Computed values

| Crystal | Space group | System | Functional | Remark | Result |
|---|---|---|---|---|---|
| cubic perovskite barium metagermanate | - | starting from the C2/m structure | PBEsol+D3 | doubtful: it includes the strain energy of another functional's geometry | energy relative to the Pm-3m structure 0.05 meV/atom |
| indium monophosphide | - | uniaxial ε_[110] = -1.5%, ε_⊥ = 0 | GGA-PBEsol | - | energy relative to the unstrained cell 2.170 meV/atom; uniaxial stress, positive in tension -1.813 GPa |
| CuO | P63/mmc | +2% biaxial strain in the (0001) plane | PBE+D3(BJ) | - | strain normal to the (0001) plane -3.078 % |
| Al2CoCu | P4/mmm | [110] axis strained uniaxially by +2.4% | MACE-MPA-0 (machine-learned potential) | - | volume 12.4 Å³ per atom |